DFT results

## NbFeB4 (P6/mmm)
r²SCAN results
mean atoms-in-molecules (AIM) basin volume for Nb: 11.1 Å³
mean atoms-in-molecules (AIM) basin volume for Fe: 8.5 Å³
mean atoms-in-molecules (AIM) basin volume for B: 7.7 Å³